Simulation summary

Q: What does r2SCAN+U give for Li2Ni23O24 in R-3m?
A: The shear modulus μ is 105 GPa and the Young's modulus (Y) is 269 GPa.

Q: What does DFT (r2SCAN) give for NaAg2O4 in I41/a?
A: The shear modulus μ is 16 GPa and the Young's modulus (Y) is 43 GPa.

Q: What does r2SCAN+rVV10 give for As2Ca4Se5Sr2Zn2 in R-3m?
A: The shear modulus μ is 36 GPa and the Young's modulus (Y) is 90 GPa.

Task: estimate the r2SCAN+rVV10 result for Cl8CsK3Sn2 in P1.
Answer: shear modulus μ 7 GPa and Young's modulus (Y) 19 GPa

Q: What does r2SCAN+rVV10 give for KNa2Te in R3m?
A: The shear modulus μ is 5 GPa and the Young's modulus (Y) is 13 GPa.

Task: estimate the r2SCAN+rVV10 result for I2Zn in Fdd2.
Answer: shear modulus μ 6 GPa and Young's modulus (Y) 14 GPa

Task: estimate the DFT (r2SCAN) result for As2O6Sn in P-31m.
Answer: shear modulus μ 58 GPa and Young's modulus (Y) 150 GPa

Q: What does r2SCAN+U+rVV10 give for CoNaNi2O6 in P2/m?
A: The shear modulus μ is 43 GPa and the Young's modulus (Y) is 109 GPa.

Task: estimate the DFT (PBEsol) result for NaSr6O6F in R-3.
Answer: shear modulus μ 48 GPa and Young's modulus (Y) 119 GPa

Task: estimate the DFT (r2SCAN) result for Ta9O21(AsO4) in I-4.
Answer: shear modulus μ 86 GPa and Young's modulus (Y) 224 GPa

Q: What does DFT (r2SCAN) give for BeTi2Zn in Fm-3m?
A: The shear modulus μ is 64 GPa and the Young's modulus (Y) is 164 GPa.

Q: What does DFT (r2SCAN) give for AlFeMn2Nb2 in Cmcm?
A: The shear modulus μ is 94 GPa and the Young's modulus (Y) is 234 GPa.

Q: What does r2SCAN+D4 give for Br2Se2Ta in C2/m?
A: The shear modulus μ is 15 GPa and the Young's modulus (Y) is 37 GPa.

Task: estimate the DFT (r2SCAN) result for CdGaNO in Pca21.
Answer: shear modulus μ 53 GPa and Young's modulus (Y) 143 GPa

Q: What does DFT (r2SCAN) give for CuLiMg2Te3 in Cmcm?
A: The shear modulus μ is 9 GPa and the Young's modulus (Y) is 23 GPa.

Task: estimate the DFT (r2SCAN) result for BiO3Y in P4/nmm.
Answer: shear modulus μ 35 GPa and Young's modulus (Y) 87 GPa

Task: estimate the DFT (r2SCAN) result for BrLa4Ni13 in R-3m.
Answer: shear modulus μ 21 GPa and Young's modulus (Y) 56 GPa

Q: What does DFT (r2SCAN) give for breithauptite (NiSb) in P63/mmc?
A: The shear modulus μ is 59 GPa and the Young's modulus (Y) is 153 GPa.

Q: What does r2SCAN+rVV10 give for K2S2 in Cmce?
A: The shear modulus μ is 7 GPa and the Young's modulus (Y) is 20 GPa.

Q: What does DFT (r2SCAN) give for FeCo2B3 in Pnma?
A: The shear modulus μ is 147 GPa and the Young's modulus (Y) is 378 GPa.

Task: estimate the r2SCAN+rVV10 result for BiLiNi in F-43m.
Answer: shear modulus μ 27 GPa and Young's modulus (Y) 72 GPa

Q: What does r2SCAN+U give for Cr5Mg6O24V in P21/m?
A: The shear modulus μ is 45 GPa and the Young's modulus (Y) is 110 GPa.

Task: estimate the DFT (r2SCAN) result for Ba2ScWO6 in Fm-3m.
Answer: shear modulus μ 93 GPa and Young's modulus (Y) 234 GPa

Q: What does r2SCAN+rVV10 give for Hg10K6S20Tl3V in C2?
A: The shear modulus μ is 11 GPa and the Young's modulus (Y) is 29 GPa.